crystal	space group	case	functional	remark	¹⁷⁷Hf HFC principal value A$_{ii}$ (lowest in magnitude) [MHz]	¹⁷⁷Hf principal hyperfine coupling constant (middle by magnitude) [MHz]	hafnium-177 hyperfine interaction tensor eigenvalue farthest from zero [MHz]
monoclinic HfO2	P21/c	Ca on Hf's site next to interstitial H, charge 0, spin 1/2, about C1 symmetry, nucleus: Hf with 7 O at 2.04 to 2.24 Å, 3.45 Å from the atom with the most spin, mean of 2 alike	DFT-HSE06	this charge is never the stable one; the isotropic part lacks core polarization	-7.14	-8.05	-8.64